Calculated properties

Ti3GaC (space group C2/m), (110) surface, 11.8 Å film
functional: HSE06 hybrid DFT
calculated band gap Eg: 0.0 eV

W2MoAl (space group P42/mmc), Zn substituting for Al, 1 in 8
functional: r2SCAN+SOC
electronic DOS in a window of about ±0.4 eV centered on the Fermi energy: 0.375 states/eV per atom

Cu₂Cr₃SbSe₈ (space group R3̄m, rhombohedral), neutral missing Se atom (next to 3 Cr and 1 Cu), 28-atom cell
functional: r2SCAN meta-GGA
average outward breathing displacement of the defect's nearest neighbours: 0.277 Å
maximum host-atom displacement: 0.638 Å

Ca-Mg-Ag-Ga compound CaMgAgGa (space group F4̄3m, cubic), (110) slab, 12.2 Å film
functional: DFT-LDA
remark: doubtful: it includes the strain energy of another functional's geometry
surface energy γ: 0.9 J m⁻²